DFT results

Compound & Theory & Depth of the first electron [eV] & Optical depth of the first electron [eV] & Correlation energy U [eV] \\
\hline
complex of a 4-fold coordinated vacancy with neighboring Nb and La atoms in HfO$_2$ for Δμ(O) = −1.8 eV & VASP (PBEsol, Makov-Payne) & 1.74 & 2.85 & 0.303 \\